{"compound": "Sn₃Cu₂", "system": "slab model of the (0001) surface, ca. 13 Å thick, outermost tin exchanged for indium", "method": "PBEsol+SOC", "vacuum work function [eV]": 4.1}
{"compound": "Ti2Rh3", "system": "(001) film, about 8 Å thick, with Ir for the outermost Rh", "method": "HISS", "vacuum work function [eV]": 4.5}